Calculated properties

## gas-phase NbHCl4···AlH3 adduct formed prior to ligand exchange to NbH2Cl3 and AlH2Cl, spin multiplicity 1
ωB97X-D3(BJ) results
entropy change from the isolated reactants at 298 K and 1 bar: -157.6 J/(mol K)
length of the extra niobium-aluminum bond connecting the two reaction partners: 2.84 Å
Mayer bond order for the additional inter-reactant Nb-Al bond: 0.45
length of the extra hydrogen-aluminum bond connecting the two reaction partners: 1.72 Å
Mayer bond order for the additional inter-reactant H-Al bond: 0.41
net Hirshfeld charge on the first reactant moiety: 0.04 e